Computed values

crystal; case; method; remark; result
imidazole adsorbed on amorphous SiO2 with 2.1 OSiMe3 and 2.1 OH per nm²; coverage 0.69 per nm², intact; RPBE-D3//r2SCAN+rVV10; "not checked against measurements; distant slab atoms move, so it may depend on the cell's size; one small patch, and a learned potential made the glass; the surface is metastable, as it has a lower form"; adsorption energy (negative if bound) -0.74 eV
Hf(NEtMe)4 adsorbed on amorphous Al2O3 with 7.2 F per nm²; coverage 0.45 per nm², intact; rev-vdW-DF2//r2SCAN+rVV10; "not checked against measurements; one small patch, and a learned potential made the glass; the surface is metastable, as it has a lower form; a bond of the surface opens"; adsorption energy (negative if bound) -2.39 eV
CF/(2×2)-O/Ir(111) with a quarter monolayer of fcc-site O; coverage 0.98 per nm², intact; RPBE; "not checked against measurements; at best metastable, as a reacted form is lower in r2SCAN+rVV10; a bond of the surface opens"; adsorption energy (negative if bound) -4.99 eV
H₂O on aminated monoclinic HfO₂(001) bearing 3.8 nm⁻² bridging NH₂ and 3.8 nm⁻² bridging OH; coverage 0.95 per nm², intact; RPBE-D3//r2SCAN+rVV10; "not checked against measurements; the surface is metastable, as it has a lower form; at best metastable, as a reacted form is lower in r2SCAN+rVV10"; adsorption energy (negative if bound) -0.60 eV
SiF₂ adsorbed on Si(100)-(2×1) with one OH and one H per dimer, all OH on the same side of the row; coverage 0.85 per nm², intact; HSE06-D3//r2SCAN+rVV10; "not checked against measurements; at best metastable, as a reacted form is lower in r2SCAN+rVV10"; adsorption energy (negative if bound) -1.02 eV
NH3 adsorbed on Rh(111) precovered with 1.9 acac per nm²; 1.57 nm² cell, acac: acetylacetonate; RPBE//rev-vdW-DF2; the same calculation in rev-vdW-DF2 missed its lab check on clean surfaces; adsorption energy E_ads (negative = bound) -0.55 eV
benzaldehyde adsorbed on Ru(0001), with a quarter layer of O in hcp hollows (2×2); coverage 0.99 per nm², intact; rev-vdW-DF2; "not checked against measurements; a bond of the surface opens"; adsorption energy (negative if bound) -1.62 eV
adsorbed MoF₆ on Mo(110) with preadsorbed H at 10.7 atoms/nm²; 1.12 nm² cell; rev-vdW-DF2; "this method missed its lab check on clean surfaces; a bond is so stretched that an adsorbate may be little more than its pieces; an adsorbed state may be short-lived; a ligand has nearly left the adsorbed molecule"; adsorption energy E_ads (negative = bound) -2.17 eV
CH4 adsorbed on Si0.5Ge0.5(100)-(2×1), with one Cl on each dimer atom; coverage 0.82 per nm², intact; rev-vdW-DF2//r2SCAN+rVV10; "not checked against measurements; one random arrangement of the alloy"; adsorption energy (negative if bound) -0.10 eV
tBuOH adsorbed on β-Si3N4(0001) with 6.0 NH2 and 6.0 NH per nm²; coverage 0.67 per nm², intact; RPBE-D3//r2SCAN+rVV10; not checked against measurements; adsorption energy (negative if bound) -0.65 eV
SiH2(NMe2)2 adsorbed on bare TiN(100); coverage 0.86 per nm², intact; r2SCAN+rVV10; this method missed its lab check; adsorption energy (negative if bound) -2.55 eV